{"formula": "SbScO3", "sg": "R3m", "xc": "DFT-HSE06", "V/N [Å³/atom]": 15}
{"formula": "ordered Hf₀.₅Ti₀.₅S₁.₅Se₀.₅", "sg": "Cm", "xc": "evGW@r²SCAN", "calculated bandgap energy [eV]": 1.4}
{"formula": "L12-ordered AgCu₃", "xc": "PET-MAD-S 1.6 (machine-learned potential)", "bulk modulus B0 [GPa]": 122}
{"formula": "Sn₅C₃Ge₂", "sg": "P3m1", "case": "applied [1-100]–[11-20] shear of +1.12%", "xc": "DFT-PBEsol", "σ_shear [GPa]": 0.542}
{"formula": "Au4Ag2Cd3", "sg": "C2/m", "case": "-1.6% biaxial strain in the (010) plane", "xc": "DFT-PBEsol", "electronic DOS in a window of about ±0.2 eV centered on the Fermi energy [states/eV per atom]": 0.302, "total energy per atom referenced to zero strain [meV atom⁻¹]": 4.325, "mean biaxial stress (tension positive) [GPa]": -2.538}
{"formula": "CTe₂", "sg": "Pbcn", "case": "biaxially strained by +1.6% in the (001) plane", "xc": "rVV10", "harmonic mean of the directional hole effective masses [m_e]": 0.454, "total energy per atom referenced to zero strain [meV atom⁻¹]": 0.908, "mean biaxial stress (tension positive) [GPa]": 0.264}
{"formula": "MnZnGa4O8", "sg": "F-43m", "case": "+2% biaxial strain in the (111) plane", "xc": "PBEsol+DMFT", "largest long-lived d-shell local moment in the paramagnetic state [μ_B]": 4.840, "largest equal-time local magnetic moment of any d shell [μ_B]": 4.856}
{"formula": "rock-salt InP", "sg": "Fm-3m", "xc": "DFT-r2SCAN", "electronic DOS in a window of about ±0.2 eV centered on the Fermi energy [states/eV per atom]": 0.508, "Fermi-surface average of vF [10⁵ m/s]": 6.988}